Relaxed structures from a DFT study of a single Ir adatom at a B step (with a triangular microfacet), with Ru in every second site of its edge, of Ir(111)

They can include metastable forms and reference structures, such as a clean host or a free molecule. Learned potentials proposed many of the starting structures, and made any amorphous part.

A clean slab (Ir94Ru2, net moment 1.8 μB), relaxed in r2SCAN+rVV10 with the first 48 atoms held:
96
Lattice="10.8442 0 0 0 12.7159 0 0 0 24.9" pbc="T T F"
Ir 0 4.624 2
Ir 2.711 4.624 2
Ir 5.422 4.624 2
Ir 8.133 4.624 2
Ir 1.356 6.936 2.409
Ir 4.067 6.936 2.409
Ir 6.778 6.936 2.409
Ir 9.489 6.936 2.409
Ir 0 9.248 2.817
Ir 2.711 9.248 2.817
Ir 5.422 9.248 2.817
Ir 8.133 9.248 2.817
Ir 1.356 11.56 3.226
Ir 4.067 11.56 3.226
Ir 6.778 11.56 3.226
Ir 9.489 11.56 3.226
Ir 0 1.156 3.635
Ir 2.711 1.156 3.635
Ir 5.422 1.156 3.635
Ir 8.133 1.156 3.635
Ir 1.356 3.468 4.043
Ir 4.067 3.468 4.043
Ir 6.778 3.468 4.043
Ir 9.489 3.468 4.043
Ir 0 5.78 4.452
Ir 2.711 5.78 4.452
Ir 5.422 5.78 4.452
Ir 8.133 5.78 4.452
Ir 1.356 8.092 4.861
Ir 4.067 8.092 4.861
Ir 6.778 8.092 4.861
Ir 9.489 8.092 4.861
Ir 0 10.404 5.27
Ir 2.711 10.404 5.27
Ir 5.422 10.404 5.27
Ir 8.133 10.404 5.27
Ir 1.356 0 5.678
Ir 4.067 0 5.678
Ir 6.778 0 5.678
Ir 9.489 0 5.678
Ir 0 2.312 6.087
Ir 2.711 2.312 6.087
Ir 5.422 2.312 6.087
Ir 8.133 2.312 6.087
Ir 1.356 4.624 6.496
Ir 4.067 4.624 6.496
Ir 6.778 4.624 6.496
Ir 9.489 4.624 6.496
Ir 0 6.926 6.874
Ir 2.711 6.926 6.874
Ir 5.422 6.926 6.874
Ir 8.133 6.926 6.874
Ir 1.356 9.236 7.29
Ir 4.067 9.23 7.302
Ir 6.778 9.236 7.29
Ir 9.489 9.23 7.302
Ir -0.001 11.555 7.683
Ir 2.712 11.555 7.683
Ir 5.422 11.555 7.683
Ir 8.134 11.555 7.683
Ir 1.356 1.141 8.115
Ir 4.067 1.142 8.118
Ir 6.778 1.141 8.115
Ir 9.489 1.142 8.118
Ir 0 3.439 8.496
Ir 2.712 3.439 8.496
Ir 5.422 3.439 8.496
Ir 8.134 3.439 8.496
Ir 1.356 5.774 8.906
Ir 4.067 5.784 8.933
Ir 6.778 5.774 8.906
Ir 9.489 5.784 8.933
Ir -0.001 8.137 9.425
Ir 2.712 8.137 9.425
Ir 5.421 8.137 9.425
Ir 8.134 8.137 9.425
Ir 1.356 10.431 9.703
Ir 4.067 10.43 9.706
Ir 6.778 10.431 9.703
Ir 9.489 10.43 9.706
Ir 0.002 12.712 10.11
Ir 2.71 12.712 10.11
Ir 5.424 12.712 10.11
Ir 8.132 12.712 10.11
Ir 1.356 2.293 10.508
Ir 4.067 2.316 10.509
Ir 6.778 2.293 10.508
Ir 9.489 2.316 10.509
Ir 0.004 4.591 10.903
Ir 2.708 4.591 10.903
Ir 5.426 4.591 10.903
Ir 8.13 4.591 10.903
Ir 1.356 6.805 11.252
Ru 4.067 6.82 11.262
Ir 6.778 6.805 11.252
Ru 9.489 6.82 11.262

A clean slab (Ir94Ru2), relaxed in RPBE with the first 48 atoms held:
96
Lattice="10.9924 0 0 0 12.8898 0 0 0 25.2404" pbc="T T F"
Ir 0 4.687 2.027
Ir 2.748 4.687 2.027
Ir 5.496 4.687 2.027
Ir 8.244 4.687 2.027
Ir 1.374 7.031 2.442
Ir 4.122 7.031 2.442
Ir 6.87 7.031 2.442
Ir 9.618 7.031 2.442
Ir 0 9.374 2.856
Ir 2.748 9.374 2.856
Ir 5.496 9.374 2.856
Ir 8.244 9.374 2.856
Ir 1.374 11.718 3.27
Ir 4.122 11.718 3.27
Ir 6.87 11.718 3.27
Ir 9.618 11.718 3.27
Ir 0 1.172 3.685
Ir 2.748 1.172 3.685
Ir 5.496 1.172 3.685
Ir 8.244 1.172 3.685
Ir 1.374 3.515 4.099
Ir 4.122 3.515 4.099
Ir 6.87 3.515 4.099
Ir 9.618 3.515 4.099
Ir 0 5.859 4.513
Ir 2.748 5.859 4.513
Ir 5.496 5.859 4.513
Ir 8.244 5.859 4.513
Ir 1.374 8.203 4.927
Ir 4.122 8.203 4.927
Ir 6.87 8.203 4.927
Ir 9.618 8.203 4.927
Ir 0 10.546 5.342
Ir 2.748 10.546 5.342
Ir 5.496 10.546 5.342
Ir 8.244 10.546 5.342
Ir 1.374 0 5.756
Ir 4.122 0 5.756
Ir 6.87 0 5.756
Ir 9.618 0 5.756
Ir 0 2.344 6.17
Ir 2.748 2.344 6.17
Ir 5.496 2.344 6.17
Ir 8.244 2.344 6.17
Ir 1.374 4.687 6.585
Ir 4.122 4.687 6.585
Ir 6.87 4.687 6.585
Ir 9.618 4.687 6.585
Ir -0.001 7.02 6.965
Ir 2.749 7.02 6.965
Ir 5.495 7.02 6.965
Ir 8.245 7.02 6.965
Ir 1.374 9.36 7.39
Ir 4.122 9.354 7.4
Ir 6.87 9.36 7.39
Ir 9.618 9.354 7.4
Ir 0 11.714 7.784
Ir 2.748 11.714 7.784
Ir 5.497 11.714 7.784
Ir 8.244 11.714 7.784
Ir 1.374 1.161 8.224
Ir 4.122 1.158 8.224
Ir 6.87 1.161 8.224
Ir 9.618 1.158 8.224
Ir 0 3.488 8.608
Ir 2.748 3.488 8.608
Ir 5.496 3.488 8.608
Ir 8.245 3.488 8.608
Ir 1.374 5.856 9.023
Ir 4.122 5.865 9.046
Ir 6.87 5.856 9.023
Ir 9.618 5.865 9.046
Ir 2.754 8.248 9.564
Ir 5.491 8.248 9.564
Ir 8.25 8.248 9.564
Ir 10.987 8.248 9.564
Ir 1.374 10.573 9.829
Ir 4.122 10.579 9.834
Ir 6.87 10.573 9.829
Ir 9.618 10.579 9.834
Ir 0.001 12.887 10.244
Ir 2.748 12.887 10.244
Ir 5.497 12.887 10.244
Ir 8.244 12.887 10.244
Ir 1.374 2.331 10.649
Ir 4.122 2.346 10.649
Ir 6.87 2.331 10.649
Ir 9.618 2.346 10.649
Ir 2.753 4.658 11.046
Ir 5.492 4.658 11.046
Ir 8.249 4.658 11.046
Ir 10.988 4.658 11.046
Ir 1.374 6.894 11.411
Ru 4.122 6.9 11.411
Ir 6.87 6.894 11.411
Ru 9.618 6.9 11.411
